First-principles data

| Compound | Space group | Case | Theory | Result |
|---|---|---|---|---|
| orthorhombic Ca$_4$TeSF$_4$ | Cmmm | +2.4% [010] uniaxial strain | r2SCAN | longest distance from Ca to its first shell of neighbours 2.340 Å; mean transverse strain -0.468 % |
| orthorhombic BaCaPb | Pnma | - | r2SCAN | longest distance from Ca to its first shell of neighbours 3.336 Å |